We ran DFT-r2SCAN on Zr₂N₂O (P2₁/m) (biaxial ε_∥ = +3%, (001) plane) (remark: without LO-TO splitting) and found that its highest zone-center phonon frequency is 671 cm⁻¹. When ordered CdS₀.₂Se₀.₈ (R3m) is calculated with PET-OMat-S (machine-learned potential) (remark: without LO-TO splitting), the highest zone-center phonon frequency is 258 cm⁻¹. We ran PET-MAD-S 1.6+D3(BJ) (machine-learned potential) on Sc4YN5 (I4/mmm) (remark: without LO-TO splitting) and found that its highest zone-center phonon frequency is 644 cm⁻¹. When tin dioxide (P3₂21) is calculated with DFT-PBEsol (remark: without LO-TO splitting), the highest zone-center phonon frequency is 752 cm⁻¹. Measurements on SnO2 (rutile, P42/mnm) find a highest zone-centre phonon of 776 cm⁻¹ (single crystal, B2g, Raman). We ran DFT (LDA) on Al3As2Sb (I-4m2) (remark: without LO-TO splitting) and found that its highest zone-center phonon frequency is 375 cm⁻¹. We ran PET-MAD-S 1.6 (machine-learned potential) on La₂Pd₃IrGa₄ (P4mm) (remark: without LO-TO splitting) and found that its highest zone-center phonon frequency is 207 cm⁻¹. We ran MACE-MPA-0 (machine-learned potential) on marcasite-type iron diselenide (Pnnm) (remark: without LO-TO splitting) and found that its highest zone-center phonon frequency is 239 cm⁻¹. When VNCl (Cmmm) is calculated with DFT-PBE (remark: without LO-TO splitting), the highest zone-center phonon frequency is 753 cm⁻¹. When NaHgSb (P6₃/mmc) is calculated with DFT-PBE (remark: without LO-TO splitting), the highest zone-center phonon frequency is 131 cm⁻¹. We ran r2SCAN+rVV10 on MgGe₂ZrO₅ (P3m1) (+1.5% (0001) biaxial strain, out-of-plane dimension fixed) (remark: without LO-TO splitting) and found that its highest zone-center phonon frequency is 696 cm⁻¹. When rock-salt ThN (Fm-3m) is calculated with DFT-PBEsol (remark: without LO-TO splitting), the highest zone-center phonon frequency is 371 cm⁻¹. We ran DFT-PBEsol on ordered Ta₀.₅Nb₀.₅C (R3̄m) (+1.5% strain applied along the [0001] axis) (remark: without LO-TO splitting) and found that its highest zone-center phonon frequency is 663 cm⁻¹.